DFT results

r2SCAN+rVV10 run on Cs2LiScCl6 in Fm-3m finished: highest zone-centre vibrational wavenumber excluding the longitudinal-optical (LO) shift = 305 cm⁻¹, wavenumber of the most intense Raman band in the 120–400 cm⁻¹ region = 160 cm⁻¹, absolute Raman efficiency of the dominant line in the 120–400 cm⁻¹ window = 128.1 10⁻⁹ per cm and steradian, differential Raman cross-section per unit volume summed over all non-LO lines between 120 and 400 cm⁻¹ = 217.7 10⁻⁹ per cm and steradian, fraction of the full spectrum's integrated Raman intensity due to the strongest line from 120 to 400 cm⁻¹ = 58 %
DFT-r2SCAN run on Ca2AlSbO6 in P21/c finished: D_calc = 4.90 g/cm³, signed distance to the hull of all other phases (positive above) = -12 meV per atom, cohesion energy = 5.53 eV per atom